Simulation summary

Calculations on In3Se2S2(010) surface (space group C2/m) (5.8 Å thin film) with DFT-HSE06 yield a calculated bandgap of 0.0 eV. Calculations on BeNa2SnSe4 (space group I-42m) with PBEsol+D3(BJ) yield a calculated bandgap of 0.3 eV. With DFT-PBEsol, we obtain for Al5PdRh4(110) surface (space group P4/mmm) (4.2 Å thin film) a calculated bandgap of 0.0 eV. Calculations on RhMg2Si(10-10) surface (space group P63/mmc) (7.2 Å thin film) with DFT-PBEsol yield a calculated bandgap of 0.0 eV. With DFT-HSE06, we obtain for NiHf4Si(101) surface (space group P4/mcc) (4.0 Å thin film) a calculated bandgap of 0.0 eV. With DFT-HSE06, we obtain for MgHfAs (space group Fmmm) a calculated bandgap of 0.0 eV. Calculations on a two-dimensional crystal of ordered ZrSe0.75Te1.25 (space group Pm) (1L nanosheet) with MS0 yield a calculated bandgap of 0.0 eV. Calculations on the (010) surface of SnSeTe (space group Pnma) (4.0 Å film) with DFT-HSE06 yield a calculated bandgap of 0.0 eV. Calculations on Al6Ga2Co(10-10) surface (space group P-62m) (17.8 Å thin film) with DFT-HSE06 yield a calculated bandgap of 0.0 eV. Calculations on Ir2PuSi2 (space group P4/nmm) with DFT-r2SCAN (remark: not the ground state) yield a calculated bandgap of 0.0 eV. With DFT-HSE06, we obtain for a (11-20)-cut slab of InMg2N (thickness ≈ 8 Å, indices referred to the ordered cell, Al substituted for the outermost In) a calculated bandgap of 0.0 eV. With DFT-HSE06, we obtain for Ni2PdSi4 (space group Cm) a calculated bandgap of 0.0 eV.